When a Br_{O} center in cubic BaMoO₃ (1 in 24) is calculated with MS1, the density of states within about 0.4 eV of the Fermi level is 0.409 states/eV per atom.

When a v_{Sr} (q = 0) center (site 2 of 2) in Sr₈AuAs₅ (strontium gold arsenide) (No. 82) (28-atom cell) is calculated with DFT-r2SCAN, the mean outward shift of the defect site's first shell of neighbours is -0.035 Å and the largest shift of a host atom is 1.425 Å.

When HfRhGe (hafnium rhodium germanide) (No. 189) is calculated with MS-B86bl (remark: doubtful: it includes the strain energy of another functional's geometry), the formation energy is -1.0 eV/atom.

Experiment gives bulk MoGe2 (phase not stated) a band gap of 0 eV (metallic, no gap). When the (0001) surface of MoGe2 (P6222) (13.5 Å film) is calculated with DFT-PBEsol, the calculated band gap is 0.0 eV.

When intermetallic HfPdAu₂ (No. 59) is calculated with BLYP (remark: doubtful: it includes the strain energy of another functional's geometry), the formation energy is -0.6 eV/atom.

We ran r2SCAN+SOC on intermetallic ThCd₂ (No. 191) and found that its volume is 26 Å³/atom.

We ran DFT-r2SCAN on a free-standing 2D crystal of B1 Se2 Ta2 (No. 166) (2 layers) (remark: doubtful) and found that its work function is 5.3 eV.

We ran DFT-r2SCAN on an As_{Te} center (3-fold site) in rhombohedral Bi₂Te₃ (No. 166) (1 in 21) (remark: doubtful: it includes the strain energy of another functional's geometry) and found that its substitution energy is 1.2 eV.

We ran vdW-DF-C09 on a v_{Cu} (q = 0) center (site 2 of 5) in intermetallic NiCu₇ (No. 10) (32-atom cell) and found that its density of states within about 0.4 eV of the Fermi level is 0.456 states/eV per atom.

When the (100) surface of Ta8Pd (I4/mmm) (14.4 Å film) is calculated with DFT-PBEsol, the surface energy is 3.4 J/m2.

We ran BEEF-vdW on a (1 0 0) slab of intermetallic IrIn₅ (No. 140) (3.5 Å film) and found that its density of states within about 0.2 eV of the Fermi level is 0.514 states/eV per atom.

When intermetallic LaIrAuAl₅ (No. 44) is calculated with DFT-r2SCAN, the lattice constant a is 4.135 Å, the lattice constant b is 7.330 Å and the lattice constant c is 9.958 Å.

We ran DFT-HSE06 on the (010) surface of BeZnS2 (Cm) (7.2 Å film) and found that its calculated smallest direct gap is 4.501 eV.

When a P_{As} (q = 0) center (site 2 of 3) in Al2 As3 In4 P3 (No. 146) (24-atom cell) is calculated with DFT-r2SCAN, the mean outward shift of the defect site's first shell of neighbours is -0.061 Å and the largest shift of a host atom is 0.065 Å.

When intermetallic PdAg₂ (No. 139) is calculated with r2SCAN+SOC, the density of states within about 0.2 eV of the Fermi level is 0.341 states/eV per atom and the mean Fermi velocity is 9.202 10⁵ m/s.

When a Sr_{Mg} center in MgB₄ (magnesium boride) (No. 62) (1 in 8) is calculated with optB88-vdW (remark: doubtful: it includes the strain energy of another functional's geometry), the substitution energy is 0.1 eV.